First-principles data

Sc5Si2Sb [Fmmm, #69], neutral antimony vacancy (V_Sb), 32-atom cell, from the pure elements / r2SCAN / E_f: 4.52 eV
HgCaSrP2(010) surface [Cmc2_1, #36], 8.3 Å film / sX-LDA / calculated direct gap Eg,dir: 0.728 eV
V4SrO10 [P-1, #2], platinum atom occupying a vanadium lattice site (Pt_V) (site 3 of 4), 1 in 8 / PBEsol / total spin magnetic moment of the cell: 3 Bohr magnetons / highest spin magnetic moment among all atomic sites: 0.466 Bohr magnetons
Zn2Hg3Cd3Se8 [Cmm2, #35], neutral mercury vacancy (V_Hg) (site 1 of 2), 32-atom cell / r2SCAN / calculated largest gap near EF: 0.694 eV / calculated energy of the lowest unoccupied state relative to the highest occupied state: 0.000 eV
InAgSeO5 [C2/c, #15], neutral indium vacancy (V_In), 32-atom cell, from the pure elements / r2SCAN / E_f: 6.97 eV
Ti5Pt4Pd [P4/mmm] / HSE06 / D(E) averaged from about 0.2 eV below to about 0.2 eV above EF: 0.799 states/eV per atom
NiV(110) surface [P4/nmm, #129], 10.4 Å film / r2SCAN / mean nearest-neighbor separation: 2.363 Å / film thickness t from the outermost nuclear positions: 8.241 Å / shortest interatomic distance: 2.330 Å
Ag5Au3Al6 [Amm2] / EAM (force field) / highest Gamma-point phonon wavenumber of the calculated cell: 238.0 cm-1
BaMnFeP2, (100) film, about 8 Å thick / HSE06 / magnetization M: 1.26 μB per atom
Ag2SrGeS4 [I222, #23] / PET-MAD-S 1.6 (machine-learned potential) / atomic volume: 22.6 Å³/atom
SrPdSb [P-6m2], (11-20) surface, 4.5 Å film / HSE06 (remark: doubtful: it includes the strain energy of another functional's geometry) / surface energy per unit area: 0.83 J/m^2
WScN3(010) surface [P2_1/m, #11], 5.2 Å film / TM (remark: doubtful: it includes the strain energy of another functional's geometry) / surface energy per unit area: 1.66 J/m^2
alpha-Ga2O3 [R-3c], (11-20) surface, 5.0 Å film / HISS / calculated bandgap: 4.23 eV [lab value: bulk Ga2O3 (α, corundum, R-3c): band gap 5.1 eV]
InSc4YN6 [Pm, #6], neutral scandium vacancy (V_Sc) (site 4 of 4), 24-atom cell / PBEsol+SOC (remark: doubtful: the moment doesn't fit the electron count, so bands are partly filled on this k-mesh) / total spin magnetic moment of the cell: 0.754 Bohr magnetons / highest spin magnetic moment among all atomic sites: 0.235 Bohr magnetons / magnitude of the largest atomic orbital magnetic moment: 0.001 Bohr magnetons
Al4Pd4Ca3 [I-42m, #121], neutral calcium vacancy (V_Ca), 33-atom cell / PBEsol / D(E) averaged from about 0.4 eV below to about 0.4 eV above EF: 0.479 states/eV per atom
Sn2InAu8(001) surface [C2/m, #12], 6.4 Å film / r2SCAN (remark: doubtful: it includes the strain energy of another functional's geometry) / surface energy per unit area: 0.55 J/m^2